{"formula": "NbY₂Te₂S", "sg": "P-3m1, No. 164", "xc": "DFT (r2SCAN)", "density [g/cm³]": 6.372, "mean distance to the nearest neighbour [Å]": 2.796, "lattice constant a [Å]": 3.952, "lattice constant c [Å]": 10.75, "mean distance from the Nb site to its 6 nearest neighbours [Å]": 2.877}
{"formula": "hafnium zirconium titanium oxide HfZrTi₂O₈", "sg": "C222, No. 21", "case": "+4.5% biaxial (001) strain at constant perpendicular cell length", "xc": "DFT-PBE", "remark": "doubtful", "hole mass (harmonic mean over directions) [m_e]": 3.784}
{"formula": "PbCdSeTe", "sg": "R3m", "xc": "DFT-PBEsol", "bulk modulus [GPa]": 56}
{"formula": "yttrium scandium aluminum nitride YScAl₂N₄", "sg": "P2/m, No. 10", "xc": "DFT (r2SCAN)", "hole mass (harmonic mean over directions) [m_e]": 0.482}
{"formula": "scandium niobium oxide ScNbO₄", "sg": "P-4m2, No. 115", "xc": "DFT-PBEsol", "volume [Å³ per atom]": 10}
{"formula": "KH₂PO₃Te", "sg": "Cm, No. 8", "case": "uniaxial [010] strain of +2.4%, laterally clamped", "xc": "SCAN", "energy relative to the unstrained cell [meV/atom]": 1.286, "uniaxial stress, positive in tension [GPa]": 1.309}
{"formula": "InGaAl2P4", "sg": "P-4m2", "xc": "DFT-PBEsol", "calculated band gap [eV]": 1.5}
{"formula": "B1 NbC", "xc": "LDA (VWN)", "density of states within about 0.2 eV of the Fermi level [states/eV per atom]": 0.362, "mean Fermi velocity [10⁵ m/s]": 8.155}
{"formula": "Ti₂CN", "sg": "R-3m, No. 166", "xc": "DFT-PBEsol", "density of states within about 0.4 eV of the Fermi level [states/eV per atom]": 0.317}
{"formula": "indium aluminum arsenide InAl₂As₃", "sg": "P3m1, No. 156", "xc": "DFT (LDA)", "elastic constant C33 [GPa]": 134.2, "elastic constant C44 [GPa]": 31.22}
{"formula": "titanium tin sulfide TiSnS₄", "sg": "P-3m1, No. 164", "case": "(0001)-plane biaxial strain: +2.4%", "xc": "optB86b-vdW", "hole mass (harmonic mean over directions) [m_e]": 0.668, "energy relative to the unstrained cell [meV/atom]": 10.92, "mean in-plane stress, positive in tension [GPa]": 3.461}
{"formula": "cesium manganese iodide CsMnI₃", "sg": "P6₃/mmc, No. 194", "case": "(0001)-plane biaxial strain: -2.4%", "xc": "DFT (r2SCAN)", "lattice constant a [Å]": 8.085, "lattice constant c [Å]": 6.997, "density [g/cm³]": 4.767, "mean distance to the nearest neighbour [Å]": 3.127, "shortest distance from Cs to its first shell of neighbours [Å]": 4.043, "longest distance from Cs to its first shell of neighbours [Å]": 4.219, "experiment": "unstrained CsMnI3 (P63/mmc): a = 8.18, c = 6.95 Å (single crystal, X-ray diffraction)"}
{"formula": "AlIn₃P₂As₂", "sg": "Cm, No. 8", "xc": "PET-MAD-S 1.6 (machine-learned potential)", "volume [Å³ per atom]": 26}
{"formula": "PTaO₄", "sg": "Cmcm, No. 63", "xc": "SevenNet-0 (machine-learned potential)", "lowest optical phonon at the zone centre (negative if imaginary) [cm⁻¹]": 113.7}
{"formula": "ordered PtS₀.₅Se₁.₅", "sg": "C2/m, No. 12", "xc": "optB88-vdW", "remark": "doubtful: it relaxed to a cell whose proportions differ from the given one's by over 8%", "density of states within about 0.4 eV of the Fermi level [states/eV per atom]": 0.175, "energy relative to the Pm order [meV/atom]": -0.528}
{"formula": "vacancy-ordered double perovskite SnCs₂Cl₆", "sg": "Fm-3m, No. 225", "xc": "r2SCANh", "calculated smallest direct gap [eV]": 3.965, "experiment": "band gap 3.9 eV (vacancy-ordered double perovskite)"}
{"formula": "h-BN", "sg": "P63/mmc", "case": "-2% biaxial strain in the (0001) plane", "xc": "GFN1-xTB (tight binding)", "lowest optical phonon at the zone centre (negative if imaginary) [cm⁻¹]": 17.28}
{"formula": "SrSiS₂F₂", "sg": "Pmn2₁, No. 31", "xc": "HSE06@PBE", "calculated band gap [eV]": 3.5}
{"formula": "ordered Sc₀.₅Al₀.₅N", "sg": "Cm, No. 8", "xc": "DFT-PBEsol", "hole mass (harmonic mean over directions) [m_e]": 2.961}
{"formula": "PbSiCl₆", "sg": "C2, No. 5", "case": "uniaxial [100] strain of -1.2%", "xc": "MACE-MPA-0+D3(BJ) (machine-learned potential)", "volume [Å³ per atom]": 29}
{"formula": "YGa2AlN4", "sg": "Cm", "xc": "DFT (LDA)", "electron effective mass [electron masses]": 0.20}
{"formula": "Ge₂Sn", "sg": "I-4m2, No. 119", "xc": "vdW-DF-cx", "volume [Å³ per atom]": 28}
{"formula": "ordered Al₀.₅In₀.₅", "sg": "Fd-3m, No. 227", "xc": "DFT-PBE", "remark": "doubtful", "energy relative to the P4/mmm order [meV/atom]": 9.929}
{"formula": "RuCoNiSi6", "sg": "P3m1", "xc": "PET-OMat-S (machine-learned potential)", "elastic constant C44 [GPa]": 47.37}